formula, case, theory, remark, net Bader charge on B in the ground state [e]
4H-SiC, "complex of a C vacancy and B substituting for Si, 4H polytype, charge +1, on the C site with 4 Si at 1.88 to 1.90 Å and the Si site with 4 C at 1.89 to 1.90 Å, atom: B with 3 C at 1.64 Å, part of the defect", r²SCAN, the vacancy's electrons may be shared out unevenly, 1.79